Simulation summary

UHf23CO23N16 (space group Pm, no. 6)
functional: r2SCANh
formation energy: -2.88 eV/atom

Ca11Al14O32 (space group C2, no. 5)
functional: an estimate of Ce³⁺'s light (r2SCAN+U ΔSCF and a learned potential's force constants, scaled to measurement)
estimated Ce³⁺ 5d–4f photoluminescence (PL) energy: 2.23 eV

LaTaC2 (space group R-3m, no. 166)
functional: r2SCAN+rVV10
formation energy: -0.33 eV/atom

Ac3V2N6 (space group I4/mmm)
functional: DFT (r2SCAN)
ρ_calc: 8.75 g/cm3
decomposition energy (negative if stable): -39 meV per atom
cohesive energy: 5.84 eV/atom
density of states at the Fermi level: 0.23 per eV per atom

Ge2SiS6 (space group Ibam, no. 72)
functional: hybrid DFT (HSE06)
net spin moment: 0.00 μB per atom

Al4Ge3O12 (space group P2/m, no. 10)
functional: DFT (r2SCAN)
ρ_calc: 4.68 g/cm3
decomposition energy (negative if stable): 20 meV per atom
cohesive energy: 5.76 eV/atom

Ba19Se21 (space group P-1, no. 2)
functional: r2SCAN+rVV10
B0: 38 GPa

Sr5As2Te2 (space group Cmcm, no. 63)
functional: r2SCAN+rVV10
mean atomic volume: 36.4 Å^3/atom